Calculated properties

ordered Ge0.5Si2.5N4 (I-4, tetragonal), neutral vacancy on the N sublattice (V_N) (next to 1 Ge and 2 Si), 28-atom cell by PBE+D3 => net μ_spin per cell 1 μB, maximum site-projected spin moment 0.421 μB
Na3LiAl4O8 (C2), neutral Al vacancy (site 1 of 3), 32-atom cell by rSCAN => net μ_spin per cell 3 μB, maximum site-projected spin moment 0.619 μB
SrIn2P2 (P63/mmc, hexagonal), neutral Li at an interstitial site (Li_i), 30-atom cell by PBE+D3(BJ) (remark: doubtful) => net μ_spin per cell 0.215 μB, maximum site-projected spin moment 0.005 μB
SnSe2 (tin diselenide), Bi replacing Sn (Bi_Sn) in a sheet, 8.33% Bi by LDA (remark: doubtful) => net μ_spin per cell 0.500 μB, maximum site-projected spin moment 0.069 μB
Sc2YInO6 (R3, rhombohedral), neutral Sc self-interstitial (Sc_i), 40-atom cell by r2SCAN => net μ_spin per cell 1 μB, maximum site-projected spin moment 0.146 μB
Ga4Se3S (P3m1), N substituting for S, 1 in 4 by PBE+D3(BJ) (remark: doubtful) => net μ_spin per cell 0.223 μB, maximum site-projected spin moment 0.052 μB
InAl2BP4 (P3m1), neutral Al vacancy (site 1 of 2), 32-atom cell by PBE+D3(BJ) (remark: doubtful: the moment doesn't fit the electron count, so bands are partly filled on this k-mesh) => net μ_spin per cell 0.764 μB, maximum site-projected spin moment 0.112 μB
t-barium tetrafluorostannate, Ga replacing Sn (Ga_Sn), 1 in 4 by PBE+D3 => net μ_spin per cell 0.998 μB, maximum site-projected spin moment 0.403 μB
Zn2InAl3O8 (P1), neutral Al vacancy (site 1 of 3), 28-atom cell by r2SCAN => net μ_spin per cell 3 μB, maximum site-projected spin moment 0.550 μB
TaNbO5 (Pmc21, orthorhombic), Hf replacing Ta (Hf_Ta), 1 in 4 by PBEsol (remark: doubtful) => net μ_spin per cell 1.006 μB
In2Ga4SeS5, Cd substituting for Ga (site 1 of 4) in a sheet, 1 in 12 by PBE => net μ_spin per cell 1 μB, maximum site-projected spin moment 0.081 μB
HfGeO4 (Pmn21), V substituting for Hf, 1 in 4 by PBEsol => net μ_spin per cell 1 μB, maximum site-projected spin moment 0.899 μB
AuBr (Fddd), Te substituting for Br, under +2% of biaxial strain in the (110) plane, 1 in 16 by PBE => net μ_spin per cell 1 μB, maximum site-projected spin moment 0.279 μB
CaPbF4 (P21/m, monoclinic), O replacing F (O_F) (site 1 of 4), 12.5% O by r2SCAN+D3(BJ) => net μ_spin per cell 1 μB, maximum site-projected spin moment 0.340 μB
ordered Mg0.25Cd0.25Zn0.5S (Amm2, orthorhombic), Bi replacing Mg (Bi_Mg), 1 in 4 by PBEsol (remark: doubtful: the moment doesn't fit the electron count, so bands are partly filled on this k-mesh) => net μ_spin per cell 0.889 μB, maximum site-projected spin moment 0.191 μB
TiSiC2 (P3m1, trigonal), In replacing Ti (In_Ti) (site 2 of 3), 1 in 9 by PW91 (remark: doubtful) => net μ_spin per cell 0.369 μB, maximum site-projected spin moment 0.033 μB
Hf2ZrS5Se (P3m1, trigonal), Sb replacing Se (Sb_Se), 1 in 4 by r2SCAN+D3(BJ) (remark: doubtful: the moment doesn't fit the electron count, so bands are partly filled on this k-mesh) => net μ_spin per cell 0.556 μB, maximum site-projected spin moment 0.137 μB
w-BN (P63mc), S substituting for N, 1 in 18 by PBE0 (remark: doubtful) => net μ_spin per cell 0.500 μB, maximum site-projected spin moment 0.027 μB
ordered KCl0.6Br0.4 (R-3m, rhombohedral), Sr replacing K (Sr_K) (site 3 of 3), 20% Sr by revTPSS (remark: doubtful) => net μ_spin per cell 0.111 μB, maximum site-projected spin moment 0.017 μB
graphite (C) (P63/mmc), neutral C interstitial, 48-atom cell by LDA (remark: doubtful) => net μ_spin per cell 0.021 μB
β-germanium nitride (P63/m, hexagonal), C replacing N (C_N) (site 2 of 2), 1 in 16 by LDA => net μ_spin per cell 1 μB, maximum site-projected spin moment 0.783 μB
Hf2SnSiO8 (I-4m2), Ga substituting for Si, 1 in 4 by mBJ => net μ_spin per cell 1 μB, maximum site-projected spin moment 0.191 μB
Sc6InN7 (Immm, orthorhombic), neutral vacancy on the Sc sublattice (V_Sc) (site 1 of 3), 28-atom cell by revPBE (remark: doubtful: the moment doesn't fit the electron count, so bands are partly filled on this k-mesh) => net μ_spin per cell 1.387 μB, maximum site-projected spin moment 0.224 μB
Ba2SrTi3O9 (Amm2, orthorhombic), Cs replacing Ba (Cs_Ba) (site 1 of 2), 1 in 4 by vdW-DF2 (remark: doubtful) => net μ_spin per cell 0.000 μB, maximum site-projected spin moment 0.000 μB